{"compound": "ScAsO3", "space_group": "R3m", "method": "r2SCAN", "polaron-renormalized electron effective mass [m₀]": 2.3}
{"compound": "LiSmO2", "space_group": "P21/c", "method": "r2SCAN", "polaron-renormalized electron effective mass [m₀]": 4.6}
{"compound": "rhombohedral lanthanum tungsten nitride", "method": "r2SCAN", "polaron-renormalized electron effective mass [m₀]": 1.4}
{"compound": "Ba5Nb4O15", "space_group": "P-3m1", "method": "r2SCAN", "polaron-renormalized electron effective mass [m₀]": 4.2}
{"compound": "RhSbS", "space_group": "P213", "method": "r2SCAN", "polaron-renormalized electron effective mass [m₀]": 2.5}
{"compound": "CaCuN", "space_group": "P42/mmc", "method": "r2SCAN", "polaron-renormalized electron effective mass [m₀]": 0.25}
{"compound": "CaLaMgTaO6", "space_group": "Pc", "method": "r2SCAN", "polaron-renormalized electron effective mass [m₀]": 8.3}
{"compound": "orthorhombic GeS2", "space_group": "Fdd2", "method": "r2SCAN+rVV10 and r2SCAN", "polaron-renormalized electron effective mass [m₀]": 2.3, "effective mass of the hole polaron [m₀]": 12}